| compound | case | method | remark | C 1s core ionization energy (relative to the vacuum level of the surface with no adsorbate, calibrated using one experimental peak) [eV] |
|---|---|---|---|---|
| hydroxylated m-HfO2(-111) with terminal and bridging OH coverages of 2.3 and 2.3 nm⁻² | C atom (bonded to H and 2 C) of intact adsorbed 2,2,6,6-tetramethyl-3,5-heptanedione (enol), coverage 0.57 per nm² | PBEsol ΔSCF on r2SCAN+rVV10 geometries | its lab check passed, but had no case like this; at best metastable, as a reacted form is lower | 289.98 |